Task: estimate the PET-OMat-S (machine-learned potential) result for RhAu4 in I4/m.
Answer: heat of formation 0.08 eV per atom

Task: estimate the AM05 result for GaAl3SbPAs2 in Amm2, orthorhombic.
Answer: heat of formation -0.32 eV per atom

Q: What does PBEsol give for LiFeTi2O6 in R3 (remark: not the ground state)?
A: The heat of formation is -2.51 eV per atom.

Task: estimate the AM05 result for Mg3Pd2Au4Zn3 in Imm2 (remark: doubtful: it includes the strain energy of another functional's geometry).
Answer: heat of formation -0.48 eV per atom

Task: estimate the SOGGA11 result for Zn2SnSe3S in Cm, monoclinic.
Answer: heat of formation -0.42 eV per atom

Q: What does optB88-vdW give for Nb2Mo2AlC3 in P6_3/mmc, hexagonal (remark: doubtful: it includes the strain energy of another functional's geometry)?
A: The heat of formation is -0.42 eV per atom.

Q: What does BEEF-vdW give for Ti2MnCo6As6 in R-3, rhombohedral (remark: doubtful: it includes the strain energy of another functional's geometry)?
A: The heat of formation is -0.26 eV per atom.

Task: estimate the vdW-DF3-opt1 result for BeCdSi2P4 in I-4, tetragonal.
Answer: heat of formation -0.27 eV per atom

Task: estimate the BEEF-vdW result for BaAgGa3 in I4mm, tetragonal (remark: doubtful: it includes the strain energy of another functional's geometry).
Answer: heat of formation -0.36 eV per atom

Task: estimate the PET-OMat-S+D3(BJ) (machine-learned potential) result for InGaSe3 in Cmc2_1, orthorhombic.
Answer: heat of formation -0.54 eV per atom

Q: What does HSE06 give for MgCu2GeTe4 in I-42m, tetragonal?
A: The heat of formation is -0.41 eV per atom.

Task: estimate the r2SCAN result for Ca2ZnNBi in P21/m.
Answer: heat of formation -0.83 eV per atom